We ran SevenNet-0 (machine-learned potential) on intermetallic Ba$_2$Au (Fd$\bar{3}$m, no. 227) and found that its G$_{Hill}$ is 5.03 GPa, its Hill-averaged Young's modulus is 13.61 GPa, its elastic stiffness c11 is 19.16 GPa, its elastic stiffness c12 is 13.44 GPa, its elastic stiffness c44 is 7.35 GPa and its Poisson's ratio (Voigt–Reuss–Hill average) is 0.352.

When the B2 thorium monoantimonide (110) surface (thickness t = 16.2 Å) is calculated with r²SCAN, the specific surface energy is 0.76 J/m².